- the reaction Rh(acac)3(g) + 3 AlH3(N(CH3)3)(g) → Rh(s) + 3 AlH2(acac)(g) + 3 N(CH3)3(g) + 3/2 H2(g), acac: acetylacetonate: r2SCAN+rVV10//rev-vdW-DF2 (remark: this method missed its lab check, putting depositions too far uphill) electronic reaction energy -3.77 eV, reaction free energy with each gas at 1 bar (200 °C) -6.57 eV, reaction free energy with each gas at 1 bar (300 °C) -7.09 eV, reaction free energy with each gas at 1 bar (400 °C) -7.61 eV